Simulation summary

We ran DFT (PBEsol) on chromium iron germanide (CrFe₈Ge₃) in C2, no. 5 (near configuration) and found that its lattice constant a is 9.699 Å, its lattice constant b is 8.769 Å, its lattice constant c is 6.540 Å and its shortest distance between the two Cr atoms is 2.381 Å.
When Mn_Co in scandium cobalt titanium silicide (ScCoTiSi₂) in C2/m, no. 12 (substitution level 1/6) is calculated with r2SCAN meta-GGA, the lattice constant a is 9.537 Å, the lattice constant b is 3.882 Å, the lattice constant c is 9.215 Å, the mean distance from the doped site to its 4 nearest neighbours is 2.273 Å and the change in volume per atom is 0.464 %.
We ran r2SCAN meta-GGA on Zn_In (5-fold site) in BaIrPdIn₂ intermetallic in Cmme, no. 67 (substitution level 1/12) and found that its lattice constant a is 6.653 Å, its lattice constant b is 6.607 Å, its lattice constant c is 10.80 Å, its mean distance from the doped site to its 5 nearest neighbours is 2.555 Å and its change in volume per atom is -1.554 %.
We ran r2SCAN meta-GGA on Hf₄C₃Sb in P6₃/mmc, no. 194 and found that its lattice constant a is 3.344 Å and its lattice constant c is 24.54 Å.
We ran r2SCAN meta-GGA on Zr substituting for Cu in B2 PdCu in Pm-3m (1 in 16) and found that its lattice constant a is 3.004 Å, its mean distance from the doped site to its 8 nearest neighbours is 2.655 Å and its change in volume per atom is 2.087 %.
We ran HSE06 hybrid DFT on In_Pb in PbClBr in Pnma, no. 62 (substitution level 1/8) and found that its lattice constant a is 7.961 Å, its lattice constant b is 4.566 Å, its lattice constant c is 9.633 Å, its mean distance from the doped site to its 9 nearest neighbours is 3.324 Å and its change in volume per atom is 1.023 %.
We ran r2SCAN meta-GGA on V₄C₂PS in P-6m2, no. 187 and found that its lattice constant a is 3.091 Å and its lattice constant c is 10.74 Å.
When VPd₂Au intermetallic in R3m, no. 160 is calculated with r2SCAN meta-GGA, the lattice constant a is 2.772 Å, the lattice constant c is 27.34 Å, the density is 12.62 g/cm³, the mean distance to the nearest neighbour is 2.664 Å and the shortest distance between two atoms is 2.628 Å.
We ran r2SCAN meta-GGA on AgHg2GaTe4 in I-42m and found that its lattice constant a is 6.468 Å and its lattice constant c is 12.64 Å.
We ran r2SCAN meta-GGA on Br_Cl in Sr₂CuO₂Cl in R-3m, no. 166 (substitution level 1/4) and found that its lattice constant a is 4.020 Å, its lattice constant c is 27.69 Å, its mean distance from the doped site to its 6 nearest neighbours is 3.193 Å and its change in volume per atom is 1.281 %.
We ran DFT (PBEsol) on Fe₅Al₆ intermetallic in Immm, no. 71 and found that its lattice constant a is 3.980 Å, its lattice constant b is 5.862 Å, its lattice constant c is 11.82 Å, its density is 5.311 g/cm³, its mean distance to the nearest neighbour is 2.427 Å and its mean distance from Fe to its 8 nearest neighbours is 2.491 Å.
When Si substituting for In in CsCl-type RhIn in Pm-3m (12.5% Si) is calculated with r2SCAN meta-GGA, the lattice constant a is 3.177 Å, the mean distance from the doped site to its 8 nearest neighbours is 2.625 Å and the change in volume per atom is -2.546 %.
When In_Zn (6-fold site) in zinc vanadium oxide (Zn₂VO₄) in Imma, no. 74 (substitution level 1/8) is calculated with r2SCAN meta-GGA, the lattice constant a is 5.971 Å, the lattice constant b is 5.832 Å, the lattice constant c is 8.657 Å, the mean distance from the doped site to its 6 nearest neighbours is 2.141 Å and the change in volume per atom is 1.981 %.
We ran r2SCAN meta-GGA on Ta4AlSi in P4/mcc and found that its lattice constant a is 6.249 Å and its lattice constant c is 5.087 Å.
When Ni_Pd in BaPdAg₂Ga₄ intermetallic in R-3m, no. 166 (substitution level 1/4) is calculated with r2SCAN meta-GGA, the lattice constant a is 4.390 Å, the lattice constant c is 29.50 Å, the mean distance from the doped site to its 8 nearest neighbours is 2.581 Å and the change in volume per atom is -0.948 %.
When I_Te in Zn₄Se₃Te in Pmm2, no. 25 (substitution level 1/4) is calculated with r²SCAN+D3(BJ), the lattice constant a is 4.241 Å, the lattice constant b is 8.385 Å, the lattice constant c is 5.286 Å, the mean distance from the doped site to its 4 nearest neighbours is 2.827 Å and the change in volume per atom is -0.419 %.